Simulation summary

Ca2Rh5Ga2Sb (space group P4/mbm); DFT-r2SCAN; R at λ = 450 nm 42 %; R at λ = 550 nm 53 %; R at λ = 633 nm 59 %; R at λ = 650 nm 60 %